* tetragonal thulium oxyiodide (001)/rock-salt potassium fluoride (100) stack: r2SCAN+rVV10 W_sep 0.200 J m-2, minimum interfacial distance 3.78 Å, interface dipole barrier 0.105 eV
* orthorhombic cesium peroxide (011)/orthorhombic molybdenum trioxide (100) stack: r2SCAN+rVV10 W_sep 0.810 J m-2, minimum interfacial distance 2.96 Å, interface dipole barrier -4.76 eV
* junction between In0.125Al0.8125Ga0.0625N and gallium nitride, coherently strained to (0001)-oriented GaN: HSE06 + SOC (remark: this method failed a lab check: barrier for holes) valence band offset of In0.125Al0.8125Ga0.0625N with respect to GaN -0.428 eV
* CdCl2 on PdSe2: r2SCAN+rVV10 with HSE06 band edges conduction band offset of CdCl2 with respect to PdSe2 0.163 eV
* bcc tantalum(110) contact on tetragonal silver aluminum selenide (110): r2SCAN+rVV10 with HSE06 band edges (remark: this method failed a lab check: a barrier's change between two metals on one substrate) Schottky barrier Φ_n 0.241 eV, Schottky barrier Φ_p 2.07 eV
* Zr2CuAl5 (space group Pbam): r2SCAN meta-GGA work of adhesion at the interface with Mg(0001) calculated with the r2SCAN functional 1.87 J m-2
* fcc aluminum(100)/hexagonal gallium nitride (10-10) stack: r2SCAN+rVV10 minimum interfacial distance 1.90 Å, interface dipole barrier -0.0519 eV
* tetragonal Bi1 Cu1 O1 Te1 (space group P4/nmm, no. 129): DFT (PBEsol) calculated density 9.09 g/cm3, decomposition energy ΔE_d (compound minus competing phases) 27 meV/atom, density of states at the Fermi energy 0.07 per eV per atom
* cubic cobalt disilicide (111)/trigonal BaMg2P2(0001) stack: r2SCAN+rVV10 minimum interfacial distance 2.32 Å, interface dipole barrier 2.16 eV
* fcc aluminum(110) contact on monoclinic InGa3N4(010) [wurtzite (11-20)]: r2SCAN+rVV10 with HSE06 band edges (remark: this method failed a lab check: a barrier's change between two metals on one substrate) Schottky barrier Φ_n 0.183 eV, Schottky barrier Φ_p 2.00 eV
* orthorhombic lanthanum scandate (100)/orthorhombic Na2PtO2(001) interface: r2SCAN+rVV10 with HSE06 band edges valence band offset of LaScO3 with respect to Na2PtO2 -2.20 eV, conduction band offset of LaScO3 with respect to Na2PtO2 0.445 eV
* half-Heusler lithium zinc phosphide (110)/rhombohedral Ga7Te10(01-12) interface: r2SCAN+rVV10 with HSE06 band edges valence band offset of LiZnP with respect to Ga7Te10 -0.171 eV, conduction band offset of LiZnP with respect to Ga7Te10 0.194 eV